{"compound": "α-cristobalite SiO2(101) with 4.9 single Si-OH groups per nm²", "system": "reaction O-Si(nPr)(OMe)2* + H → O-Si(OMe)2* + C3H8 (ligand's removal by a hydrogen atom; following O-H* + Si(nPr)(OMe)3 → O-Si(nPr)(OMe)2* + MeOH; the grafted Si is bonded to one O of the surface), 1.63 nm² cell", "method": "r²SCAN+rVV10", "remark": "not checked against measurements", "activation energy with respect to the adsorbed reactant [eV]": 1.19, "saddle-point energy relative to the separated reactants [eV]": 1.15, "reverse barrier from the adsorbed products [eV]": 1.86, "E_a,overall incl. desorption (largest energy increase from any state to a later one) [eV]": 1.19}
{"compound": "RuAl (110) surface, no adsorbates", "system": "etch step CCl4(g) → CCl3 (on 1 Ru) + Cl (on 1 Ru), where the CCl3 is held only through its Cl, with no bond from its C to the surface (CCl4 breaking its C-Cl bond), 1.00 nm² cell", "method": "r²SCAN+rVV10", "remark": "not checked against measurements; r2SCAN+rVV10's magnetism here may be an artefact", "reaction barrier with respect to the adsorbed reactant [eV]": 0.16, "transition-state energy vs. reactants at infinite separation [eV]": -1.28, "overall barrier height, max(E_j − E_i) for state j after state i [eV]": 0.16}
{"compound": "clean Co(0001)", "system": "reaction Ti(NMe2)4 → C8H23N4Ti* + H* (by C-H scission; Ti(NMe2)4 = tetrakis(dimethylamido)titanium), 0.84 nm² cell", "method": "optB88-vdW//r²SCAN+rVV10", "remark": "r2SCAN+rVV10 missed its lab check on barriers; crowded by its periodic images", "energy barrier with respect to the adsorbed state [eV]": 0.58, "E_TS − E(separated reactants) [eV]": -1.36}
{"compound": "hydroxylated monoclinic ZrO2(-111), with 4.5 bridging OH per nm², carrying the product of O-H* + MoO2Cl2 → O-MoO2Cl* + HCl", "system": "reaction MoO2Cl* + H2 → (MoO2Cl·H2)* (with its H-H bond parted), 1.33 nm² cell", "method": "rev-vdW-DF2//r²SCAN+rVV10", "remark": "not checked against measurements; the precursor's own reaction is doubtful", "energy barrier with respect to the adsorbed state [eV]": 1.83, "E_TS − E(separated reactants) [eV]": 1.68}
{"compound": "bare Ru(0001)", "system": "reaction Ta(NtBu)(NMe2)3 → C10H26N4Ta* + H* (by C-H scission; Ta(NtBu)(NMe2)3 = (tert-butylimido)tris(dimethylamido)tantalum), 1.01 nm² cell", "method": "RPBE//r²SCAN+rVV10", "remark": "r2SCAN+rVV10 missed its lab check on barriers; crowded by its periodic images", "energy barrier with respect to the adsorbed state [eV]": 0.55, "E_TS − E(separated reactants) [eV]": 1.32}
{"compound": "clean Si(001)-2×1 whose outermost atomic layer is Ge", "system": "reaction C (adatom) + Ge (top layer) → C (top layer) + Ge (adatom) (an adatom's exchange into the top layer), 2.36 nm² cell", "method": "HSE06-D3(BJ)//r²SCAN+rVV10", "remark": "not checked against measurements", "activation barrier [eV]": 0.76, "reverse reaction barrier [eV]": 2.14}
{"compound": "glassy SiO_x at x = 1.5 (Si44O66 structural model)", "system": "reaction Si-Si + NH3 → Si-NH2 + H-Si of one molecule with one Si-Si bond, at the bond with the lowest transition state found", "method": "rev-vdW-DF2 on r²SCAN+rVV10 geometries", "remark": "barely checked against measurements; the glass is a bond-switching model; probably about 0.2 eV too low, to judge by coupled cluster on molecules", "E_TS − E(lowest state of the molecule beside the bond) [eV]": 1.12}
{"compound": "clean Rh(111)", "system": "etch step ClF3(g) → Cl (on 3 Rh) + 2 F (each on 1 Rh) + F (on 3 Rh) (ClF3 breaking its Cl-F bond), 0.99 nm² cell", "method": "r²SCAN+rVV10", "remark": "not checked against measurements; no saddle was found; r2SCAN+rVV10's magnetism here may be an artefact", "transition-state energy relative to the initial state of the path [eV]": 0.00}